Calculated properties

## HfB2 (P6/mmm, no. 191), single additional Mo atom, in a B site, the original B pushed off it
DFT (r2SCAN) results
magnetic moment of Mo: 0 μB
relaxation volume: 30.8 Å³
shortest Mo-B distance: 1.96 Å
shortest Mo-Hf distance: 2.47 Å

## W (Im-3m), solute Mo on the (110) surface, unreconstructed, with the step along [1-11], on the vicinal (5 4 -1) surface with terraces 11.6 Å wide, one Mo per 8.2 Å of step, with Mo as an adatom on the terrace
DFT-PBEsol results
magnetic moment of Mo: 0.0 μB